First-principles data

With r²SCAN+rVV10, we obtain for cubic lithium iridium antimonide Li2IrSb in F-43m a calculated density of 9.15 g/cm^3, an energy above the convex hull of competing phases of 83 meV atom⁻¹, a cohesive energy of 3.87 eV/atom and a N(E_F) of 0.43 per eV per atom. Experimentally, PdHg (potarite, P4/mmm) has a density of 14.88 g/cm³ (measured on natural mineral). With r2SCAN, we obtain for hexagonal PdHg intermetallic in P6_3/mmc a calculated density of 13.98 g/cm^3, an energy above the convex hull of competing phases of 93 meV atom⁻¹, a cohesive energy of 2.41 eV/atom and a N(E_F) of 0.32 per eV per atom. Calculations on trigonal strontium cadmium zinc antimonide SrCdZnSb2 in P3m1 with r2SCAN yield a calculated density of 5.80 g/cm^3 and a cohesive energy of 2.49 eV/atom. Calculations on rhombohedral manganese cobalt aluminum silicide Mn2Co4AlSi in R-3m with r2SCAN yield a calculated density of 7.50 g/cm^3, an energy above the convex hull of competing phases of -9 meV atom⁻¹, a cohesive energy of 4.64 eV/atom and a N(E_F) of 0.36 per eV per atom. Experiment gives CaNb2O6 (Pbcn) a density of 4.72 g/cm³. Calculations on trigonal calcium niobium oxide CaNb2O6 in P-31m with r2SCAN yield a calculated density of 4.48 g/cm^3 and a cohesive energy of 6.62 eV/atom. Measurements on Lu2Si2O7 (thortveitite type, monoclinic, C2/m) find a density of 6.23 g/cm³. With r2SCAN, we obtain for monoclinic Lu2Si2O7 in P2_1/c a calculated density of 6.30 g/cm^3, an energy above the convex hull of competing phases of -19 meV atom⁻¹ and a cohesive energy of 6.93 eV/atom. With r²SCAN+U+rVV10, we obtain for orthorhombic MoOF3 in Imm2 a calculated density of 4.46 g/cm^3 and an energy above the convex hull of competing phases of 44 meV atom⁻¹. With r²SCAN+rVV10, we obtain for rhombohedral PbBi3 intermetallic in R-3m a calculated density of 10.14 g/cm^3, an energy above the convex hull of competing phases of 39 meV atom⁻¹, a cohesive energy of 2.65 eV/atom and a N(E_F) of 0.49 per eV per atom. With r²SCAN+rVV10, we obtain for tetragonal Al4GeTe in P4/nmm a calculated density of 4.24 g/cm^3, an energy above the convex hull of competing phases of 227 meV atom⁻¹, a cohesive energy of 3.53 eV/atom and a N(E_F) of 0.29 per eV per atom. Calculations on tetragonal strontium mercury sulfide Sr2HgS3 in I4/mmm with r²SCAN+rVV10 yield a calculated density of 5.18 g/cm^3, an energy above the convex hull of competing phases of 114 meV atom⁻¹ and a cohesive energy of 3.94 eV/atom. Calculations on TiTa3C2N2 in R-3m with PBEsol yield a calculated density of 12.78 g/cm^3, an energy above the convex hull of competing phases of 62 meV atom⁻¹ and a N(E_F) of 0.35 per eV per atom. Calculations on trigonal LiTi2CO2 in P-3m1 with r2SCAN yield a calculated density of 4.31 g/cm^3, an energy above the convex hull of competing phases of -14 meV atom⁻¹, a cohesive energy of 6.32 eV/atom and a N(E_F) of 0.20 per eV per atom. With r²SCAN+U, we obtain for triclinic potassium nickel oxide K5Ni6O12 in P1 a calculated density of 3.50 g/cm^3 and an energy above the convex hull of competing phases of 52 meV atom⁻¹. With r²SCAN+rVV10, we obtain for orthorhombic CuPtSbS3 in P2_12_12_1 a calculated density of 6.82 g/cm^3 and a cohesive energy of 4.14 eV/atom. Experiment gives BiVO4 (pucherite, Pbcn) a density of 6.63 g/cm³ (calculated from unit cell, X-ray). Calculations on tetragonal scheelite BiVO4 in I41/a with r2SCAN yield a calculated density of 7.06 g/cm^3, an energy above the convex hull of competing phases of -61 meV atom⁻¹ and a cohesive energy of 5.17 eV/atom. Calculations on orthorhombic Li3Ti3V2Co5Ge5 in Imm2 with r²SCAN+rVV10 yield a calculated density of 6.80 g/cm^3, an energy above the convex hull of competing phases of 21 meV atom⁻¹ and a cohesive energy of 4.63 eV/atom. With r2SCAN, we obtain for trigonal K2C6F in P-3m1 a calculated density of 2.21 g/cm^3, an energy above the convex hull of competing phases of 33 meV atom⁻¹, a cohesive energy of 6.02 eV/atom and a N(E_F) of 0.23 per eV per atom. With r2SCAN, we obtain for orthorhombic Ca3Pd intermetallic in Pnma a calculated density of 2.99 g/cm^3, an energy above the convex hull of competing phases of 0 meV atom⁻¹, a cohesive energy of 3.01 eV/atom and a N(E_F) of 0.59 per eV per atom. With optB86b-vdW, we obtain for rhombohedral ScZr2B2N2 in R-3m a calculated density of 5.96 g/cm^3, an energy above the convex hull of competing phases of 15 meV atom⁻¹ and a N(E_F) of 0.17 per eV per atom. Calculations on KZr5N6 in R-3m with r2SCAN yield a calculated density of 6.12 g/cm^3, an energy above the convex hull of competing phases of 27 meV atom⁻¹, a cohesive energy of 6.56 eV/atom and a N(E_F) of 0.28 per eV per atom. Calculations on rhombohedral Ge2AsTe in R-3m with r²SCAN+rVV10 yield a calculated density of 6.49 g/cm^3, an energy above the convex hull of competing phases of 144 meV atom⁻¹, a cohesive energy of 3.34 eV/atom and a N(E_F) of 0.48 per eV per atom. Calculations on CaLaO(O2)F in Cm with r2SCAN yield a calculated density of 4.61 g/cm^3, an energy above the convex hull of competing phases of 168 meV atom⁻¹ and a cohesive energy of 5.57 eV/atom. With r2SCAN, we obtain for ZrGeSi in Cmcm a calculated density of 6.07 g/cm^3, an energy above the convex hull of competing phases of 8 meV atom⁻¹, a cohesive energy of 5.39 eV/atom and a N(E_F) of 0.20 per eV per atom. With r2SCAN, we obtain for Cs3CuSiSe4 in Cm a calculated density of 4.20 g/cm^3, an energy above the convex hull of competing phases of 28 meV atom⁻¹ and a cohesive energy of 3.36 eV/atom. Calculations on rhombohedral nickel aluminum germanide Ni5Al4Ge in R-3m with r2SCAN yield a calculated density of 6.68 g/cm^3, a cohesive energy of 4.70 eV/atom and a N(E_F) of 0.358 per eV per atom. Calculations on monoclinic cobalt manganese sulfide CoMn5S4 in Pm with r2SCAN yield a calculated density of 4.57 g/cm^3, an energy above the convex hull of competing phases of 211 meV atom⁻¹ and a cohesive energy of 3.99 eV/atom. Calculations on Al2HfS4 in P3m1 with r²SCAN+rVV10 yield a calculated density of 3.84 g/cm^3, an energy above the convex hull of competing phases of 51 meV atom⁻¹ and a cohesive energy of 5.13 eV/atom. Calculations on monoclinic CaPb3Dy2Ta2O12 in Pc with r2SCAN yield a calculated density of 8.95 g/cm^3. With r²SCAN+rVV10, we obtain for trigonal AcMg2Bi2 intermetallic in P-3m1 a calculated density of 7.19 g/cm^3, an energy above the convex hull of competing phases of 45 meV atom⁻¹, a cohesive energy of 3.15 eV/atom and a N(E_F) of 0.43 per eV per atom. With r²SCAN+rVV10, we obtain for rhombohedral rubidium tin hydride RbSnH3 in R3m a calculated density of 3.39 g/cm^3 and a cohesive energy of 2.34 eV/atom. Calculations on trigonal calcium magnesium aluminum carbide CaMgAl4C4 in P-3m1 with r2SCAN yield a calculated density of 3.01 g/cm^3, an energy above the convex hull of competing phases of 5 meV atom⁻¹ and a cohesive energy of 5.13 eV/atom. Measurements on B2O3 (amorphous) find a density of 1.84 g/cm³ (commercial glass, from specific gravity). Measurements on B2O3 (phase not stated) find a cohesive energy of 754.43 kcal/mol (single crystal, atomization enthalpy at 298.15 K). With r2SCAN, we obtain for B2O3 in Pbcn a calculated density of 3.09 g/cm^3, an energy above the convex hull of competing phases of 23 meV atom⁻¹ and a cohesive energy of 6.70 eV/atom.